Ca5Au2 (C2/c) was studied in r²SCAN, where its stiffness matrix element C46 equals -1.5 GPa.